First-principles data

pyrochlore Y2Ti2O7 (Fd-3m) | the study of doping limits (r2SCAN, against HSE06's band edges) | n-type dopability limit below the conduction-band minimum (CBM) 0.43 eV | p-type doping limit relative to the valence band maximum 1.56 eV
AgCuIn2Te4 (I-4, #82) | the study of doping limits (r2SCAN, against HSE06's band edges) | n-type dopability limit below the conduction-band minimum (CBM) 0.12 eV | p-type doping limit relative to the valence band maximum -0.15 eV
RbAgHfTe3 (P21/m) | the study of doping limits (r2SCAN+rVV10, against HSE06's band edges) | n-type dopability limit below the conduction-band minimum (CBM) -0.10 eV | p-type doping limit relative to the valence band maximum -0.69 eV
wurtz-kesterite Li2ZnSnS4 | the study of doping limits (r2SCAN, against HSE06's band edges) | n-type dopability limit below the conduction-band minimum (CBM) 0.97 eV | p-type doping limit relative to the valence band maximum 0.89 eV
NaScGe2O6 (C2/c) | the study of doping limits (r2SCAN, against HSE06's band edges) | n-type dopability limit below the conduction-band minimum (CBM) 0.81 eV | p-type doping limit relative to the valence band maximum 1.70 eV
Sc2TiO5 (Pnma, #62) | the study of doping limits (r2SCAN, against HSE06's band edges) | n-type dopability limit below the conduction-band minimum (CBM) 0.78 eV | p-type doping limit relative to the valence band maximum 1.71 eV
Sr2ZnN2 (I4/mmm, #139) | the study of doping limits (r2SCAN, against HSE06's band edges) | n-type dopability limit below the conduction-band minimum (CBM) -0.96 eV | p-type doping limit relative to the valence band maximum 0.69 eV | lesser of the p-type doping limit above EV and the n-type doping limit below EC -0.96 eV
MgZnTeSe (R3m, #160) | the study of doping limits (r2SCAN+rVV10, against HSE06's band edges) | n-type dopability limit below the conduction-band minimum (CBM) 0.275 eV | p-type doping limit relative to the valence band maximum -0.37 eV
Sr2MgTeO6 (C2/m, #12) | the study of doping limits (r2SCAN, against HSE06's band edges) | n-type dopability limit below the conduction-band minimum (CBM) 0.64 eV
Ga2SiTe (I-42d, #122) | the study of doping limits (r2SCAN, against HSE06's band edges) | n-type dopability limit below the conduction-band minimum (CBM) 0.49 eV | p-type doping limit relative to the valence band maximum 0.07 eV | larger of the n-type and p-type doping limits 0.49 eV
Cd2TeO5 (C2/c, #15) | the study of doping limits (r2SCAN, against HSE06's band edges) | n-type dopability limit below the conduction-band minimum (CBM) -0.64 eV | p-type doping limit relative to the valence band maximum 1.52 eV
Pr2Ti3O8Br2 (Pbcn, #60) | the study of doping limits (r2SCAN, against HSE06's band edges) | n-type dopability limit below the conduction-band minimum (CBM) 0.00 eV | p-type doping limit relative to the valence band maximum 1.05 eV
ZnAlPS (R3m) | the study of doping limits (r2SCAN, against HSE06's band edges) | n-type dopability limit below the conduction-band minimum (CBM) 0.69 eV | p-type doping limit relative to the valence band maximum 0.73 eV
BiScS3 (R3c) | the study of doping limits (r2SCAN+rVV10, against HSE06's band edges) | n-type dopability limit below the conduction-band minimum (CBM) 0.84 eV | p-type doping limit relative to the valence band maximum 0.23 eV
Zn2HfO4 (C2/m, #12) | the study of doping limits (r2SCAN, against HSE06's band edges) | n-type dopability limit below the conduction-band minimum (CBM) 0.37 eV | p-type doping limit relative to the valence band maximum 1.40 eV
AgInS2 (Pna21) | the study of doping limits (r2SCAN, against HSE06's band edges) | n-type dopability limit below the conduction-band minimum (CBM) -0.15 eV | p-type doping limit relative to the valence band maximum 0.17 eV
ZrSiO4 (I41/amd, #141) | the study of doping limits (r2SCAN, against HSE06's band edges) | n-type dopability limit below the conduction-band minimum (CBM) 0.28 eV | p-type doping limit relative to the valence band maximum 0.92 eV | lesser of the p-type doping limit above EV and the n-type doping limit below EC 0.28 eV
CdAlSbTe (R3m, #160) | the study of doping limits (r2SCAN, against HSE06's band edges) | n-type dopability limit below the conduction-band minimum (CBM) 0.27 eV | p-type doping limit relative to the valence band maximum 0.26 eV | lesser of the p-type doping limit above EV and the n-type doping limit below EC 0.26 eV
Sb2TeSe2 (R-3m, #166) | the study of doping limits (r2SCAN+rVV10, against HSE06's band edges) | n-type dopability limit below the conduction-band minimum (CBM) 0.37 eV | p-type doping limit relative to the valence band maximum -0.16 eV | lesser of the p-type doping limit above EV and the n-type doping limit below EC -0.16 eV
In6Se7 (P21/m, #11) | the study of doping limits (r2SCAN+rVV10, against HSE06's band edges) | n-type dopability limit below the conduction-band minimum (CBM) 0.28 eV | p-type doping limit relative to the valence band maximum -0.15 eV | lesser of the p-type doping limit above EV and the n-type doping limit below EC -0.15 eV
Ba2Ge2Te5 (Pna21, #33) | the study of doping limits (r2SCAN+rVV10, against HSE06's band edges) | n-type dopability limit below the conduction-band minimum (CBM) -0.13 eV
Cd2Sn2SbP3 (C2, #5) | the study of doping limits (r2SCAN, against HSE06's band edges) | n-type dopability limit below the conduction-band minimum (CBM) -0.40 eV | p-type doping limit relative to the valence band maximum 0.05 eV
CdZn7Se8 (F-43m, #216) | the study of doping limits (r2SCAN+rVV10, against HSE06's band edges) | n-type dopability limit below the conduction-band minimum (CBM) -0.02 eV | p-type doping limit relative to the valence band maximum -0.38 eV
MgHg4Te5 (I-4m2, #119) | the study of doping limits (r2SCAN+rVV10, against HSE06's band edges) | n-type dopability limit below the conduction-band minimum (CBM) -0.421 eV | p-type doping limit relative to the valence band maximum -0.12 eV